Relaxed structures from a DFT study of Si2Cl6 adsorbed on Co/Si-terminated CoSi(100) precovered with 1.9 (Cp) per nm²

They can include metastable forms and reference structures, such as a clean host or a free molecule. Learned potentials proposed many of the starting structures, and made any amorphous part.

A slab (C15Cl6Co64H15Si66), relaxed in rev-vdW-DF2 with the first 64 atoms held:
166
Lattice="12.4992 0 0 0 12.4992 0 0 0 30" pbc="T T F"
Co 0 2.219 6
Co 6.25 2.219 6
Co 3.125 5.344 6
Co 9.374 5.344 6
Co 0 8.469 6
Co 6.25 8.469 6
Co 3.125 11.594 6
Co 9.374 11.594 6
Si 0.983 0 6.055
Si 7.232 0 6.055
Si 4.107 3.125 6.055
Si 10.357 3.125 6.055
Si 0.983 6.25 6.055
Si 7.232 6.25 6.055
Si 4.107 9.374 6.055
Si 10.357 9.374 6.055
Si 4.687 0.58 6.874
Si 10.937 0.58 6.874
Co 2.468 1.562 6.929
Co 8.718 1.562 6.929
Si 1.562 3.704 6.874
Si 7.812 3.704 6.874
Co 5.593 4.687 6.929
Co 11.842 4.687 6.929
Si 4.687 6.829 6.874
Si 10.937 6.829 6.874
Co 2.468 7.812 6.929
Co 8.718 7.812 6.929
Si 1.562 9.954 6.874
Si 7.812 9.954 6.874
Co 5.593 10.937 6.929
Co 11.842 10.937 6.929
Co 4.687 2.468 8.21
Co 10.937 2.468 8.21
Co 1.562 5.593 8.21
Co 7.812 5.593 8.21
Co 4.687 8.718 8.21
Co 10.937 8.718 8.21
Co 1.562 11.842 8.21
Co 7.812 11.842 8.21
Si 0.58 1.562 8.264
Si 6.829 1.562 8.264
Si 3.704 4.687 8.264
Si 9.954 4.687 8.264
Si 0.58 7.812 8.264
Si 6.829 7.812 8.264
Si 3.704 10.937 8.264
Si 9.954 10.937 8.264
Co 5.344 0 9.139
Co 11.594 0 9.139
Si 3.125 0.983 9.084
Si 9.374 0.983 9.084
Co 2.219 3.125 9.139
Co 8.469 3.125 9.139
Si 0 4.107 9.084
Si 6.25 4.107 9.084
Co 5.344 6.25 9.139
Co 11.594 6.25 9.139
Si 3.125 7.232 9.084
Si 9.374 7.232 9.084
Co 2.219 9.374 9.139
Co 8.469 9.374 9.139
Si 0 10.357 9.084
Si 6.25 10.357 9.084
Co 0.016 2.225 10.423
Co 6.262 2.227 10.425
Co 3.143 5.344 10.422
Co 9.4 5.35 10.418
Co 0.013 8.474 10.423
Co 6.257 8.464 10.418
Co 3.139 11.59 10.422
Co 9.386 11.597 10.42
Si 0.983 0.003 10.491
Si 7.231 0.001 10.496
Si 4.112 3.127 10.492
Si 10.362 3.117 10.493
Si 0.984 6.253 10.485
Si 7.236 6.257 10.484
Si 4.105 9.364 10.499
Si 10.355 9.366 10.492
Si 4.691 0.572 11.308
Si 10.954 0.551 11.346
Co 2.485 1.532 11.308
Co 8.73 1.527 11.321
Si 1.577 3.681 11.3
Si 7.831 3.703 11.277
Co 5.612 4.688 11.327
Co 11.851 4.678 11.345
Si 4.696 6.808 11.335
Si 10.956 6.804 11.348
Co 2.476 7.77 11.324
Co 8.724 7.784 11.317
Si 1.575 9.941 11.29
Si 7.804 9.954 11.284
Co 5.603 10.915 11.306
Co 11.843 10.925 11.336
Co 10.959 2.443 12.589
Co 4.736 2.498 12.609
Co 1.609 5.59 12.577
Co 7.885 5.626 12.587
Co 4.703 8.694 12.605
Co 10.945 8.695 12.59
Co 1.615 11.859 12.597
Co 7.861 11.876 12.613
Si 6.863 1.549 12.85
Si 3.724 4.691 12.816
Si 9.994 4.683 12.835
Si 6.841 7.778 12.829
Si 9.973 10.926 12.822
Si 0.595 1.516 12.873
Si 0.586 7.764 12.859
Si 3.744 10.907 12.871
Co 8.469 3.105 13.349
Co 2.225 3.06 13.408
Si 6.38 4.047 13.43
Co 2.209 9.325 13.366
Co 8.431 9.36 13.356
Si 0.105 10.25 13.439
Co 5.336 12.451 13.411
Si 3.222 0.947 13.469
Si 0.112 4.003 13.461
Co 5.388 6.132 13.55
Si 6.324 10.31 13.451
Si 9.426 0.955 13.587
Co 11.654 6.106 13.564
Si 3.165 7.173 13.615
Si 9.405 7.214 13.575
Co 11.65 12.348 13.553
C 4.874 6.857 15.435
C 10.717 12.197 15.45
C 10.694 5.968 15.455
C 9.586 0.676 15.583
C 3.368 6.872 15.585
C 9.552 6.933 15.571
H 5.469 7.755 15.601
H 10.577 11.132 15.63
C 11.925 0.413 15.671
H 10.568 4.904 15.65
C 5.324 5.527 15.665
C 11.891 6.705 15.664
H 0.363 6.268 15.882
H 0.394 12.454 15.872
H 8.621 0.342 15.981
C 4.16 4.726 16.039
H 6.342 5.277 15.965
C 3.041 5.504 16.023
H 8.59 6.593 15.971
C 11.524 8.058 16.042
C 11.577 1.764 16.073
C 10.215 1.903 16.084
H 2.918 7.709 16.135
C 10.161 8.177 16.056
H 2.032 5.144 16.22
H 12.304 2.54 16.314
H 9.661 2.816 16.306
H 4.193 3.659 16.263
H 12.239 8.852 16.259
H 9.594 9.086 16.265
Cl 2.384 10.572 16.949
Si 1.592 10.099 18.792
Cl 12.12 10.652 18.832
Cl 1.759 8.076 19.072
Cl 2.407 0.754 20.249
Cl 4.747 10.86 20.322
Si 2.742 11.246 20.48
Cl 2.063 10.637 22.311
